Calculated properties

r²SCAN run on Co2 Ge3 Si1 (Aem2) finished: lattice parameter a = 5.529 Å, unit cell dimension b = 10.73 Å, lattice parameter c = 5.515 Å, mass density = 7.388 g/cm3, mean nearest-neighbour distance = 2.403 Å, average distance between Si and its 11 nearest neighbours = 2.652 Å
LDA run on Al1 Nb1 Ru2 (Fm-3m) finished: N(E) within ~0.4 eV of E_F = 0.135 states/eV per atom
HSE06 run on C5 Ta3 V2 (C2/m), B_C defect (next to 3 Ta and 3 V), 1/15 substitution finished: N(E) within ~0.4 eV of E_F = 0.240 states/eV per atom
HSE06 run on Nb3 Rh1 (Fm-3m), (110) face, 6.8 Å thick layer finished: work function φ = 4.53 eV